Calculated properties

## (001)-oriented Si-I surface, 8.2 Å film, hydrogen-capped
r2SCAN results
electron affinity (EA): 3.61 eV